Computed values

- ScGeSbO6 in P42nm: r²SCAN largest longitudinal piezoelectric stress constant 0.11 C/m², largest longitudinal piezoelectric charge coefficient 0.5 pC/N, largest piezoelectric shear constant d 1.1 pC/N, unsigned hydrostatic piezo coefficient dh 0.2 pC/N, piezoelectric voltage constant g33 maximized over crystal orientation 3.7 mV m/N, (k_t²)_max 0.0 %
- barium borophosphate (BaBPO5) in P3_221: r²SCAN largest longitudinal piezoelectric stress constant 0.10 C/m², largest longitudinal piezoelectric charge coefficient 1.4 pC/N, largest piezoelectric shear constant d 5.2 pC/N, unsigned hydrostatic piezo coefficient dh 0.0 pC/N, piezoelectric voltage constant g33 maximized over crystal orientation 19.5 mV m/N, (k_t²)_max 0.1 %
- CaMg2Al2N4 in Cm: r²SCAN largest longitudinal piezoelectric stress constant 1.23 C/m², largest longitudinal piezoelectric charge coefficient 9.4 pC/N, largest piezoelectric shear constant d 23.5 pC/N, unsigned hydrostatic piezo coefficient dh 2.0 pC/N, piezoelectric voltage constant g33 maximized over crystal orientation 57.3 mV m/N, (k_t²)_max 4.1 %
- Ca6Ni5O15 in P2_1: r2SCAN+U and HSE06 largest longitudinal piezoelectric stress constant 0.26 C/m², largest longitudinal piezoelectric charge coefficient 1.8 pC/N, largest piezoelectric shear constant d 2.8 pC/N, unsigned hydrostatic piezo coefficient dh 0.4 pC/N, piezoelectric voltage constant g33 maximized over crystal orientation 17.7 mV m/N, (k_t²)_max 0.3 %